First-principles data

| Formula | Symmetry | Case | Functional | Result |
|---|---|---|---|---|
| Ga2AlN3 | P3m1 | +0.8% uniaxial strain along [0001] | GGA-PBEsol | average Poisson strain -0.134 % |
| NaLaPb₂O₆ | P4/mmm, no. 123 | - | GGA-PBEsol | C44 33.92 GPa; ν (Hill average) 0.321; longitudinal sound velocity vl (polycrystalline) 4.953 km s⁻¹; transverse sound velocity vt of the polycrystalline aggregate 2.541 km s⁻¹; θD from the mean sound velocity 344.2 K |
| Al₄P₃As | Amm2, no. 38 | - | GGA-PBE | lowest zone-center optical phonon frequency (negative if imaginary) 86.92 cm⁻¹; ⟨ε∞⟩ 8.461; static refractive index n(0) averaged over directions 2.909 |
| InAlTe₃ | P6₃/mmc, no. 194 | 6 GPa | GGA-PBE | lattice parameter a 4.422 Å; lattice constant c 17.06 Å; mass density 6.030 g/cm3; average distance from each atom to its closest neighbor 2.712 Å; minimum distance from Al to its nearest neighbors 2.553 Å; maximum distance from Al to its first-shell neighbors 2.739 Å |